## Ni2KAs2 in I4/mmm, tetragonal
r2SCAN meta-GGA results
formation energy: -0.4 eV per atom

## PtPbS2 in Cmc2_1, orthorhombic
r2SCAN meta-GGA results
formation energy: -0.5 eV per atom

## BaNa2KH5 in C2, monoclinic
r2SCAN meta-GGA results
formation energy: -0.4 eV per atom

## Cu4La3Ge4 in Immm, orthorhombic
r2SCAN meta-GGA results
formation energy: -0.7 eV per atom

## InSrIO6 in P312, trigonal
HSE06+D3 results
formation energy: -1.5 eV per atom

## Ni9Y2La in R-3m, rhombohedral
r2SCAN meta-GGA results
formation energy: -0.3 eV per atom

## TcW4P5 in C2, monoclinic
r2SCAN meta-GGA results
formation energy: -0.4 eV per atom

## Cu4ThY2 in P-1, triclinic
r2SCAN meta-GGA results
formation energy: -0.1 eV per atom